Calculated properties

[r2SCAN] ScTiAl4 (space group F-43m): unscreened plasma energy of free electrons = 2.94 eV, lowest plasmon = 15.76 eV, sunlight absorbed by an opaque piece = 42 %, daylight through a 10 nm film = 16 %, mean interband ε2 from 800 to 2500 nm = 35
[r2SCAN] Cu3Ag (space group C2/m, #12): unscreened plasma energy of free electrons = 8.82 eV, least unscreened plasma energy over polarisations = 8.77 eV, plasmonic quality −ε1/ε2 at 633 nm = 1.7, sunlight absorbed by an opaque piece = 18 %, daylight through a 10 nm film = 44 %, width of hyperbolic range = 0.00 eV
[r²SCAN+rVV10] Rb2PtI5 (space group Cmmm, #65): unscreened plasma energy of free electrons = 2.25 eV, least unscreened plasma energy over polarisations = 0.28 eV, lowest plasmon = 1.96 eV, width of clear window above plasmon = 0.99 eV, sunlight absorbed by an opaque piece = 68 %, daylight through a 10 nm film = 65 %
[r²SCAN+rVV10] Y4SbTe3 (space group I4/mmm, #139): unscreened plasma energy of free electrons = 4.73 eV, least unscreened plasma energy over polarisations = 3.73 eV, lowest plasmon = 1.74 eV, width of clear window above plasmon = 0.00 eV, sunlight absorbed by an opaque piece = 51 %, daylight through a 10 nm film = 69 %
[r2SCAN] La2MgAu4Si3 (space group P-4m2, #115): unscreened plasma energy of free electrons = 4.29 eV, least unscreened plasma energy over polarisations = 3.99 eV, lowest plasmon = 12.91 eV, sunlight absorbed by an opaque piece = 46 %, daylight through a 10 nm film = 25 %, width of hyperbolic range = 0.00 eV
[r2SCAN] GdGa (space group Cmcm): unscreened plasma energy of free electrons = 3.41 eV, least unscreened plasma energy over polarisations = 2.75 eV, lowest plasmon = 13.16 eV, sunlight absorbed by an opaque piece = 53 %, daylight through a 10 nm film = 36 %, width of hyperbolic range = 0.00 eV
[r2SCAN] Hf4MoPd3 (space group P4/mmm, #123): unscreened plasma energy of free electrons = 4.89 eV, least unscreened plasma energy over polarisations = 4.46 eV, lowest plasmon = 12.01 eV, plasmonic quality −ε1/ε2 at 633 nm = 0.29, sunlight absorbed by an opaque piece = 39 %, daylight through a 10 nm film = 34 %
[r2SCAN] La2GaSn2 (space group C2/m, #12): unscreened plasma energy of free electrons = 1.54 eV, least unscreened plasma energy over polarisations = 1.28 eV, lowest plasmon = 12.95 eV, sunlight absorbed by an opaque piece = 49 %, daylight through a 10 nm film = 23 %, width of hyperbolic range = 0.00 eV
[r2SCAN] ε-AuSn2: unscreened plasma energy of free electrons = 3.46 eV, least unscreened plasma energy over polarisations = 2.89 eV, lowest plasmon = 12.76 eV, plasmonic quality −ε1/ε2 at 633 nm = 0.36, sunlight absorbed by an opaque piece = 30 %, daylight through a 10 nm film = 12 %
[r2SCAN] GdNpRu2 (space group P4/mmm, #123): unscreened plasma energy of free electrons = 4.76 eV, least unscreened plasma energy over polarisations = 4.30 eV, lowest plasmon = 12.10 eV, plasmonic quality −ε1/ε2 at 633 nm = 0.14, sunlight absorbed by an opaque piece = 39 %, daylight through a 10 nm film = 21 %
[r2SCAN] Nb2Se3 (space group P2_1/m, #11): unscreened plasma energy of free electrons = 1.75 eV, least unscreened plasma energy over polarisations = 1.23 eV, lowest plasmon = 21.43 eV, sunlight absorbed by an opaque piece = 59 %, daylight through a 10 nm film = 36 %, width of hyperbolic range = 0.00 eV
[r2SCAN] LaCu4GeP2 (space group P4/nmm): unscreened plasma energy of free electrons = 4.42 eV, least unscreened plasma energy over polarisations = 4.17 eV, lowest plasmon = 15.51 eV, sunlight absorbed by an opaque piece = 45 %, daylight through a 10 nm film = 23 %, width of hyperbolic range = 0.00 eV
[r2SCAN] Zr2PtZn16 (space group R3m, #160): unscreened plasma energy of free electrons = 3.65 eV, least unscreened plasma energy over polarisations = 3.52 eV, lowest plasmon = 13.66 eV, sunlight absorbed by an opaque piece = 42 %, daylight through a 10 nm film = 24 %, width of hyperbolic range = 0.00 eV
[r2SCAN] TiTa2C3 (space group Immm, #71): unscreened plasma energy of free electrons = 6.77 eV, least unscreened plasma energy over polarisations = 6.33 eV, lowest plasmon = 10.74 eV, plasmonic quality −ε1/ε2 at 633 nm = 0.16, sunlight absorbed by an opaque piece = 42 %, daylight through a 10 nm film = 49 %
[r2SCAN] Ni5Al (space group P-62m, #189): unscreened plasma energy of free electrons = 5.05 eV, least unscreened plasma energy over polarisations = 4.96 eV, lowest plasmon = 14.73 eV, plasmonic quality −ε1/ε2 at 633 nm = 0.56, sunlight absorbed by an opaque piece = 32 %, daylight through a 10 nm film = 26 %
[r2SCAN] Pd3Pt2Au4 (space group C2/m, #12): unscreened plasma energy of free electrons = 5.37 eV, least unscreened plasma energy over polarisations = 4.63 eV, plasmonic quality −ε1/ε2 at 633 nm = 0.62, sunlight absorbed by an opaque piece = 30 %, daylight through a 10 nm film = 26 %, width of hyperbolic range = 0.00 eV